DFT-r2SCAN run on InGaZnO4 (amorphous, low density, 4.75 g/cm³), In atom (bonded to 4 O; 3.31 Å from the defect) at interstitial H (charge -1; as H on metal; nearest metals In at 1.8 Å, Ga at 2.7 Å, Zn at 2.8 Å, Ga at 3.1 Å and In at 3.3 Å) (remark: not checked against measurements; a learned potential made the glass; usually not the lowest form at this charge; without the cell's charged background, about 0.2 eV higher per unit of positive charge; with the core hole its sign may differ) finished: initial-state chemical shift of the In 1s binding energy from its mean in the defect-free film = 0.25 eV, initial-state In 1s core-level binding energy shift relative to the same atom in the defect-free structure = 0.03 eV